Simulation summary

low-density non-crystalline InGaZnO4 (mass density 5.53 g/cm³), O atom (bonded to 1 In and 1 Ga at 1.80 to 2.01 Å), quenched sample no. 4, free of defects by HSE06 on r²SCAN geometries (remark: such values missed their lab check; a learned potential made the glass) → ¹⁷O NMR quadrupolar coupling parameter C_Q 5.83 MHz